KCeSiS4 [P21/m], (010) surface, ending in half a plane of S over KCeSiS2 by r2SCAN+rVV10 → E_SS − E_V (filled surface states) 0.15 eV, mean tensile surface stress (τ_11 + τ_22)/2 -0.1 N/m
sarcopside-type nickel orthophosphate(101) slab, outermost layer 2 O, subsurface P by r2SCAN+U → E_SS − E_V (filled surface states) 0.98 eV, empty surface state depth below E_C 0.68 eV, mean tensile surface stress (τ_11 + τ_22)/2 -0.2 N/m
half-Heusler PtTiGe(110) slab, outermost layer PtTiGe, subsurface PtTiGe by DFT-r2SCAN → E_SS − E_V (filled surface states) 0.23 eV, empty surface state depth below E_C 0.62 eV, mean tensile surface stress (τ_11 + τ_22)/2 1.5 N/m
BaCaMnTe3 [Cmcm], (100) surface, ending in BaCaMnTe3 over BaCaMnTe3 by r2SCAN+rVV10 → E_SS − E_V (filled surface states) 0.18 eV, mean tensile surface stress (τ_11 + τ_22)/2 0.5 N/m